Calculated properties

[r²SCAN] amorphous InGaZnO4 of low density (5.24 g/cm³), In atom (bonded to 6 O; 3.08 Å from the defect) at interstitial H (charge -1; as H on metal; nearest metals Zn at 1.6 Å, Zn at 1.7 Å, Ga at 2.7 Å, Zn at 3.1 Å and In at 3.1 Å) (remark: such values missed their lab check, which had only other elements; a learned potential made the glass; usually not the lowest form at this charge): quadrupole coupling constant C_Q of ¹¹⁵In = 103 MHz, η (EFG) = 0.46
[LAK on r²SCAN geometries] amorphous In-Ga-Zn-O (In:Ga:Zn = 1:4:1), In atom (bonded to 5 O; 2.95 Å from the defect) at interstitial H (charge -1; as a hydroxyl; nearest metals Ga at 2.4 Å, Ga at 2.4 Å, Ga at 2.5 Å, In at 2.7 Å and In at 2.9 Å) (remark: such values missed their lab check, which had only other elements; a learned potential made the glass; metals trap two of the electrons, and in HSE06 such forms are almost never as stable as charge +1; includes a lasting rearrangement of the glass): quadrupole coupling constant C_Q of ¹¹⁵In = 161 MHz
[HSE06 on r²SCAN geometries] In-Ga-O in the amorphous phase (In:Ga at. ratio 1:1), In atom (neighbours O at 2.05, 2.14, 2.16, 2.19, 2.22 and 2.24 Å; nearest metal Ga at 2.91 Å; 3.42 Å from the defect) at an O vacancy (charge +2; the missing O was bonded to 1 In and 2 Ga; nearest metals Ga at 1.8 Å, In at 2.3 Å, Ga at 2.7 Å, Ga at 2.8 Å and In at 3.2 Å) (remark: such values missed their lab check, which had only other elements; a learned potential made the glass; includes a lasting rearrangement of the glass): quadrupole coupling constant C_Q of ¹¹⁵In = -225 MHz, η (EFG) = 0.59
[r²SCAN] In-Zn-O in the amorphous phase (In:Zn at. ratio 1:1), In atom (bonded to 6 O at 2.11 to 2.26 Å), quenched structure 2, no defects (remark: such values missed their lab check, which had only other elements; a learned potential made the glass): quadrupole coupling constant C_Q of ¹¹⁵In = -138 MHz, η (EFG) = 0.62
[LAK on r²SCAN geometries] amorphous In-Ga-Zn-O (In:Ga:Zn = 4:2:3), In atom (neighbours O at 2.19, 2.19, 2.20, 2.23 and 2.24 Å; H at 1.83 Å; nearest metal Ga at 2.95 Å; 1.83 Å from the defect) at an O vacancy holding one H (charge -1; as H on metal; the missing O was bonded to 3 In; nearest metals In at 1.4 Å, In at 2.1 Å, In at 2.3 Å, Zn at 2.9 Å and Zn at 3.3 Å) (remark: such values missed their lab check, which had only other elements; a learned potential made the glass; it may ionize in a larger cell; metals trap two of the electrons, and in HSE06 such forms are almost never as stable as charge +1): quadrupole coupling constant C_Q of ¹¹⁵In = -181 MHz, η (EFG) = 0.71
[r²SCAN] amorphous In-Ga-Zn-O (In:Ga:Zn = 4:1:1), In atom (bonded to 6 O; 3.04 Å from the defect) at interstitial H (charge +1; as a hydroxyl; nearest metals In at 2.7 Å, In at 2.7 Å, In at 2.8 Å, In at 3.0 Å and In at 3.1 Å) (remark: such values missed their lab check, which had only other elements; a learned potential made the glass; the structure isn't a minimum in HSE06; includes a lasting rearrangement of the glass): quadrupole coupling constant C_Q of ¹¹⁵In = 267 MHz, η (EFG) = 0.25
[HSE06 on r²SCAN geometries] amorphous In-Ga-Zn-O (In:Ga:Zn = 2:1:1), In atom (bonded to 6 O and 1 H; to 6 O without the defect; 2.01 Å from the defect) at interstitial H (charge -1; as H on metal; nearest metals Ga at 1.9 Å, In at 2.0 Å, Zn at 2.5 Å, In at 3.0 Å and In at 3.1 Å) (remark: such values missed their lab check, which had only other elements; a learned potential made the glass; usually not the lowest form at this charge): quadrupole coupling constant C_Q of ¹¹⁵In = 133 MHz
[r²SCAN] amorphous In-Ga-Zn oxide (In:Ga:Zn = 10:1:1), In atom (bonded to 5 O; 3.47 Å from the defect) at an O vacancy (charge +2; the missing O was bonded to 3 In; nearest metals In at 2.3 Å, In at 2.5 Å, In at 3.0 Å, In at 3.2 Å and In at 3.5 Å) (remark: such values missed their lab check, which had only other elements; a learned potential made the glass; the sign means little, as η is near 1): quadrupole coupling constant C_Q of ¹¹⁵In = -301 MHz, η (EFG) = 0.92
[r²SCAN] In-Ga-O in the amorphous phase (In:Ga at. ratio 3:1), In atom (bonded to 6 O; to 5 O without the defect; 3.42 Å from the defect) at an O vacancy (charge 0; the missing O was bonded to 3 In and 1 Ga; nearest metals Ga at 1.5 Å, In at 1.8 Å, In at 2.4 Å, In at 3.3 Å and Ga at 3.3 Å) (remark: such values missed their lab check, which had only other elements; a learned potential made the glass; the sign means little, as η is near 1): quadrupole coupling constant C_Q of ¹¹⁵In = 196 MHz, η (EFG) = 0.96
[r²SCAN] amorphous In-Ga-Zn-O (In:Ga:Zn = 3:1:2), In atom (bonded to 5 O at 2.07 to 2.28 Å), quenched structure 3, no defects (remark: such values missed their lab check, which had only other elements; a learned potential made the glass): quadrupole coupling constant C_Q of ¹¹⁵In = -154 MHz, η (EFG) = 0.41
[r²SCAN with semicore states] amorphous In-Ga-Zn oxide (In:Ga:Zn = 2:1:2), In atom (bonded to 5 O at 2.04 to 2.37 Å), defect-free, quenched sample 4 (remark: such values missed their lab check, which had only other elements; a learned potential made the glass): quadrupole coupling constant C_Q of ¹¹⁵In = -143 MHz
[r²SCAN] amorphous In-Ga-Zn oxide (In:Ga:Zn = 1:1:2), In atom (bonded to 6 O; 3.42 Å from the defect) at an O vacancy holding two H (charge 0; as two H on metals; the missing O was bonded to 3 In and 1 Zn; nearest metals In at 2.1 Å, Zn at 2.3 Å, In at 2.5 Å, In at 2.6 Å and Zn at 3.4 Å) (remark: such values missed their lab check, which had only other elements; a learned potential made the glass; includes a lasting rearrangement of the glass): quadrupole coupling constant C_Q of ¹¹⁵In = 172 MHz, η (EFG) = 0.83
[HSE06 on r²SCAN geometries] amorphous In-Ga-Zn-O (In:Ga:Zn = 5:1:3), In atom (bonded to 6 O at 2.04 to 2.30 Å), quenched structure 2, no defects (remark: such values missed their lab check, which had only other elements; a learned potential made the glass): quadrupole coupling constant C_Q of ¹¹⁵In = -219 MHz
[r²SCAN] amorphous In-Ga-Zn-O (In:Ga:Zn = 1:3:6), In atom (bonded to 6 O; 3.81 Å from the defect) at an O vacancy (charge +2; the missing O was bonded to 2 Ga and 1 Zn; nearest metals Ga at 1.8 Å, Zn at 2.0 Å, Ga at 2.7 Å, Zn at 3.0 Å and Zn at 3.5 Å) (remark: such values missed their lab check, which had only other elements; a learned potential made the glass; includes a lasting rearrangement of the glass): quadrupole coupling constant C_Q of ¹¹⁵In = -186 MHz, η (EFG) = 0.30
[HSE06 on r²SCAN geometries] amorphous In-Ga-Zn-O (In:Ga:Zn = 3:1:1), In atom (bonded to 5 O; to 6 O without the defect; 3.89 Å from the defect) at an O vacancy (charge +2; the missing O was bonded to 2 In and 1 Ga; nearest metals Ga at 1.9 Å, In at 2.2 Å, In at 2.2 Å, In at 3.4 Å and In at 3.8 Å) (remark: such values missed their lab check, which had only other elements; a learned potential made the glass; includes a lasting rearrangement of the glass): quadrupole coupling constant C_Q of ¹¹⁵In = -337 MHz
[r²SCAN] In-Zn-O in the amorphous phase (In:Zn at. ratio 2:1), In atom (bonded to 5 O at 2.09 to 2.19 Å), quenched structure 1, no defects (remark: such values missed their lab check, which had only other elements; a learned potential made the glass; the sign means little, as η is near 1): quadrupole coupling constant C_Q of ¹¹⁵In = -244 MHz, η (EFG) = 0.91